Computed values

When the (110) surface plane of Mg2B24C (space group P-4n2) (half a plane of B termination above Mg, from the bulk band edges) is calculated with HSE06, the EA is 1.43 eV.
When the (100) surface plane of rutile NiF2 (space group P42/mnm) (F termination above Ni, from the bulk band edges) is calculated with HSE06, the EA is 3.59 eV.
When the (001) surface of LiNb13O33 (space group C2/m) (ending in half a plane of LiO2 over Nb, from the bulk band edges) is calculated with HSE06, the EA is 2.46 eV.
When the (110) surface plane of Cu2InGaTe4 (space group I-4) (Te termination above CuGa, from the bulk band edges) is calculated with r2SCAN+rVV10, the EA is 4.16 eV.
We ran HSE06 on the (310) surface of Ba2CaMgAl2F14 (space group C2/c) (ending in half a plane of F over 3 F, half a plane of F and 2 F, from the bulk band edges) and found that its EA is 0.68 eV.
In experiments on SiC (4H, P63mc), the electron affinity is 3.8 eV (approximate value). When the (11-20) surface plane of 24R-SiC (SiC termination above SiC, from the bulk band edges) is calculated with r2SCAN, the EA is 4.05 eV.
We ran HSE06 on the (010) surface of BiTaO4 (space group Pnc2) (ending in O over O and BiTa, from the bulk band edges) and found that its EA is 2.92 eV.
When the (001) surface plane of Mg2PdF8 (space group C2/m) (2 F termination above MgF2, from the bulk band edges) is calculated with r2SCAN, the EA is 6.87 eV.